First-principles data

Formula, Symmetry, System, Theory, Remark, Substitutional energy [eV]
HgBa2CuO4, P4/mmm, "Au atom occupying a Cu lattice site (Au_Cu), substitution level 1/4", DFT (PBEsol), doubtful: two programs disagree under PBEsol, 1.6